HSE06 (partly with r2SCAN force constants) + T-matrix and Boltzmann transport gives the Bi_{Si} defect in 4H-silicon carbide (4H structure, h site of the Si sublattice, defect charge +1, scattering by free carriers omitted, mean over directions) (remark: the same calculation in r2SCAN missed its lab check on dopants that give free carriers; the defect's scattering is probably a little low; from a small supercell, whose images affect the defect strongly) a defect concentration giving ΔκL/κL,0 = −10% at 300 K of 8.3e+17 cm^-3 and a defect concentration giving ΔκL/κL,0 = −50% at 300 K of 2.7e+19 cm^-3.
PBEsol (partly with r2SCAN force constants) + T-matrix and Boltzmann transport gives the Zn_{i} defect in alpha-aluminum oxide (R-3c) (q = +2, w/o free-carrier scattering, directional avg.) (remark: the same calculation in r2SCAN missed its lab check on dopants that give free carriers; the defect's scattering is probably a little low) a defect concentration giving ΔκL/κL,0 = −10% at 300 K of 2.7e+19 cm^-3 and a defect concentration giving ΔκL/κL,0 = −50% at 300 K of 4.2e+20 cm^-3.